Calculated properties

scalar-relativistic r2SCAN gives an isolated Al⁰–Cr⁰ atom pair (lowest-energy spin-unrestricted solution found) (remark: spin-contaminated, so the true ground state's may differ) a net number of unpaired electrons at 0.3 Å of 1, a net number of unpaired electrons at 0.7 Å of 1, a net number of unpaired electrons at 0.8 Å of 1, a net number of unpaired electrons at 1.4 Å of 3, a net number of unpaired electrons at 1.5 Å of 3 and a net number of unpaired electrons at 1.6 Å of 3.
transition-state theory on HSE06-D3(BJ)//r2SCAN+rVV10 predicts that the reaction O-[C3H9Si]* + Hf(OiPr)4 → O-Hf(OiPr)3* + [C3H9Si]OiPr (Hf(OiPr)4 = tetraisopropoxohafnium) at a full inhibitor layer of (dimethylamino)trimethylsilane (bound by SiMe3(NMe2) + H* → SiC3H9* + C2H7N; 2.8 per nm²) on a-SiO2 with an OH site density of 4.1 sites/nm² (surface cell area 1.45 nm², p = 10 Pa) (remark: not checked against measurements; an unconfirmed saddle; one patch of a glass that a learned potential made; the slab has a lower form; with estimated vibrations) has a log10 of the forward rate constant from the adsorbed state (s⁻¹) at 250 °C of -13.2.
r2SCAN+rVV10 gives the nonpolar orthorhombic Pbcn polymorph of ZrO2 at an Sn cation fraction of 25% (0 GPa, Zr24Sn8O64 quasirandom supercell, single configuration) a volume/cation of 36.51 Å3.
DFT-LDA gives Ga-doped rutile TiO2 with 2 Ga replacing Ti and 2 interstitial H per 8 formula units (lowest-energy configuration found, relaxed to zero stress, space group P1, ideal rutile axes with a ≤ b, single domain at 0 K and constant strain) (remark: the same calculation in r2SCAN+rVV10 missed its lab check; undoped rutile TiO2 comes out much too soft) an avg. static dielectric constant κ of 64.5, a total (electronic + ionic) dielectric constant along a of 50.1, a static ε_r along b of 57.4 and a static dielectric constant along c of 85.8.
RPBE on rescaled r2SCAN geometries predicts that a suspended (100)-oriented film, 0.77 nm in thickness, of NiSi (nickel monosilicide) in Pnma (12-atomic-layer slab, both surfaces Si-terminated, unrelaxed spacing of 0.87 Å to the subsurface Ni layer, ordered Cl adlayer (5.4 atoms/nm²) on the top surface, T = 300 K, transport along [010]) (remark: not checked against measurements) has a ballistic-limit G/W (chemical potential shift Δμ = -0.2 eV) of 6.24 G₀/nm, a ballistic-limit G/W (chemical potential shift Δμ = -0.1 eV) of 5.68 G₀/nm, a ballistic-limit G/W (chemical potential shift Δμ = +0.1 eV) of 5.55 G₀/nm and a ballistic-limit G/W (chemical potential shift Δμ = +0.2 eV) of 4.79 G₀/nm.
transition-state theory on ωB97M-V//r2SCAN+rVV10 predicts that the reaction butanal → C4H7O* + H* (as an enolate) on a-HfO2 with an OH site density of 6.7 sites/nm² (surface cell area 1.19 nm², p = 10 Pa) (remark: r2SCAN+rVV10 missed its lab check on sticking probabilities; a by-product's leaving isn't counted; one patch of a glass that a learned potential made; the product can fall back, so it assumes a further step that takes 1 s) has a log₁₀ of the net reaction rate per surface site (s⁻¹) at 150 °C, side reactions ignored of -4.6, a log₁₀ of the net reaction rate per surface site (s⁻¹) at 250 °C, side reactions ignored of -5.8, a log₁₀ of the net reaction rate per surface site (s⁻¹) at 350 °C, side reactions ignored of -7.0 and a log₁₀ of the net reaction rate per surface site (s⁻¹) at 450 °C, side reactions ignored of -7.9.
PBEsol on rescaled r2SCAN geometries predicts that a free-standing 0.81 nm thick (110) film of NiAl in Pm-3m (4 atomic layers) (remark: not checked against measurements) has an energy ΔE above the bulk crystalline phase (T = 0 K) of 0.327 eV per atom and an energy relative to bulk, normalised to the nominal surface area (T = 0 K) of 1.81 J/m².
r2SCAN+rVV10 gives Al(NMe2)3 adsorbed on Ir(111), with a quarter layer of O in fcc hollows (2×2) (coverage 0.98 per nm², intact) (remark: not checked against measurements; counts from the monomer, though the vapour can be largely dimers) a ΔE_ads (negative means binding) of -3.55 eV.